Simulation summary

compound, symmetry, case, theory, remark, ballistic conductance [G₀], ballistic conductance per cross-sectional area [×10¹⁵ S/m²], ratio to the bulk's ballistic conductance per area, ratio to the bulk's conductivity (at the same constant relaxation time)
OsSi, "Pm-3m, cubic", "free-standing [100] nanowire (d = 1.52 nm), 42 atoms/cell, cell formula Os21Si21, 300 K, I ∥ wire axis", PBEsol on rescaled r²SCAN geometries, not checked against measurements, 15.1, 0.647, 1.46, 0.633
Pt2Al3, "P-3m1, trigonal", "free-standing [10-10] nanowire (d = 1.03 nm), 38 atoms/cell, cell formula Al22Pt16, 300 K, I ∥ wire axis", r2SCAN meta-GGA, not checked against measurements, 4.41, 0.412, 0.853, 0.426